DFT results

According to MACE-MPA-0 (machine-learned potential), HfAu4Hg (C2/m) (remark: doubtful: it relaxed to a cell whose proportions differ from the given one's by over 8%) has a bulk elastic modulus of 98 GPa. According to DFT-PBEsol, RuIrNi3Al5 (P-1) (P-1 order with 67% unlike pairs) has a bulk elastic modulus of 166 GPa. According to DFT-HSE06, CGaSc$_2$Y (P4/mmm) has a bulk elastic modulus of 100 GPa. At the Stillinger-Weber (force field) level, SSe$_4$TeZn$_6$ (P3m1) shows a bulk elastic modulus of 80 GPa. At the PET-MAD-S 1.6+D3(BJ) (machine-learned potential) level, monoclinic Rb3KCu2As2 (Pm) shows a bulk elastic modulus of 24 GPa. According to SevenNet-l3i5 (machine-learned potential), Co$_5$Cu$_2$Ni$_3$ (Amm2) has a bulk elastic modulus of 215 GPa. At the MACE-MPA-0 (machine-learned potential) level, LiIrPb2O6 (R3) (remark: doubtful: it relaxed to a cell whose proportions differ from the given one's by over 8%) shows a bulk elastic modulus of 44 GPa. At the WC level, AgSbTe2 (Amm2) shows a bulk elastic modulus of 66 GPa. When AgSbTe2 (Fm-3m) is measured, the bulk modulus is 45 GPa. According to rVV10, C10H12As2 (P-1) has a bulk elastic modulus of 11 GPa. According to PET-OMat-S (machine-learned potential), MoN$_3$Ti$_2$ (Immm) has a bulk elastic modulus of 278 GPa. According to DFT-r2SCAN, Ag$_2$AuBi$_4$ (C2/m) (using the AuAg$_2$Sn$_4$ cell parameters) has a bulk elastic modulus of 114 GPa. At the PET-OMat-S (machine-learned potential) level, Nb$_3$Ta$_2$ (I4/mmm) (using the Ta$_2$Mo$_3$ cell parameters) shows a bulk elastic modulus of 258 GPa. At the MACE-MPA-0 (machine-learned potential) level, Al$_2$Fe$_9$Pt (P-3m1) shows a bulk elastic modulus of 153 GPa. According to MACE-MPA-0 (machine-learned potential), Mn$_4$PdPt (Amm2) has a bulk elastic modulus of 90 GPa. According to DFT-PBEsol, Sc2NbMo3 (R-3m) has a bulk elastic modulus of 159 GPa. At the SevenNet-0 (machine-learned potential) level, Al$_4$CaN$_8$SrZn$_4$ (P1) shows a bulk elastic modulus of 119 GPa. At the SOGGA level, Al$_5$RhZr (P4/mmm) shows a bulk elastic modulus of 124 GPa. According to PET-OMat-S (machine-learned potential), As$_2$Cr (P6$_3$/mmc) has a bulk elastic modulus of 90 GPa. According to rev-vdW-DF2, Hf$_3$Se$_8$Ti (R-3m) (using the Hf$_3$TiS$_8$ cell parameters) has a bulk elastic modulus of 68 GPa. At the MACE-MPA-0 (machine-learned potential) level, HfPdSc$_2$ (P4/mmm) shows a bulk elastic modulus of 89 GPa. At the DFT-HSE06 level, TaWNiAl5 (Pmm2) shows a bulk elastic modulus of 159 GPa. At the DFT-PBEsol level, MnNi5Al (P4/mmm) (remark: not the ground state) shows a bulk elastic modulus of 168 GPa. At the DFT-PBEsol level, Co2NiCu (P4mm) shows a bulk elastic modulus of 216 GPa. At the SevenNet-l3i5 (machine-learned potential) level, HfNbZn$_6$ (P4/mmm) shows a bulk elastic modulus of 119 GPa.